DFT results

gas-phase abstraction CuCl + H → Cu + HCl | CCSD(T)//ωB97X-D3(BJ) (remark: the same calculation in ωB97M-V missed its lab check on activation energies; a large T1 diagnostic; its basis overbinds saddles with such heavy atoms, so the barrier is probably too low) | 298 K activation enthalpy for the doublet channel measured from the separated-reactant asymptote: -36.2 kJ/mol